Simulation summary

Task: estimate the HISS+SOC result for TiPdCuIn [F-43m].
Answer: cell volume per atom 15.6 Å^3/atom

Task: estimate the WC result for δ-AuSn [P6₃/mmc, no. 194] (+2.4% isotropic strain within the (0001) plane) (remark: without LO-TO splitting).
Answer: highest Γ-point phonon frequency 172 cm-1